DFT results

BLYP gives Ta₂MoZnGa [No. 26] (remark: doubtful: it includes the strain energy of another functional's geometry) a ΔH_mix relative to Ta₂MoGa₂ (P4/mbm) and Ta₂MoZn₂ (P4/mbm) of -29.84 meV atom⁻¹. r²SCAN gives Ta₄Mo₂Zn₃Ga [No. 38] (remark: doubtful: the cell and its end members may not have kept one structure) a ΔH_mix relative to Ta₂MoGa₂ (P4/mbm) and Ta₂MoZn₂ (P4/mbm) of -25.63 meV atom⁻¹.